## W_Mo substitutional defect at the (112) symmetric [1-10]-tilt grain boundary in C11b MoSi2, substitutional at the most open Mo site, one solute per 0.82 nm²
r2SCAN meta-GGA results
remark: not checked against measurements
segregation energy E_seg (zero: solute substituting in bulk MoSi2, negative: bound): -0.02 eV